DFT results

* the reaction SiClN(CH3)2* → N(CH3)2* + SiCl* on Ni-terminated δ-Ni2Si(100) (axes b < a < c): rev-vdW-DF2 (remark: not checked against measurements) reaction energy relative to isolated adsorbed species, without coadsorbate interactions 0.39 eV
* a-In–Ga–Zn–O with cation ratio In:Ga:Zn = 2:1:1, In atom (bonded to 6 O; 3.92 Å from the defect) at an O vacancy holding one H (charge +1; as H on metal; the missing O was bonded to 2 In and 2 Zn; nearest metals Zn at 2.0 Å, In at 2.2 Å, In at 2.2 Å, Zn at 2.5 Å and Zn at 3.5 Å): HSE06 on r²SCAN geometries (remark: such values missed their lab check, which had only other elements; a learned potential made the glass) ¹¹⁵In nuclear quadrupole coupling constant (C_Q) -255 MHz